{"compound": "surface reaction Rh(cyclo[C(CH2)CHCHCHCH])_ads → Rh_ads + cyclo[C(CH2)CHCHCHCH]_ads on Rh(111)", "method": "rev-vdW-DF2", "remark": "the saddle has no imaginary mode on a rigid slab", "Rh-C distance in the transition state (breaking bond) [Å]": 2.41, "net Bader charge on the adsorbate in the transition state [e]": -0.21, "zero-point correction to the forward barrier [eV]": -0.02}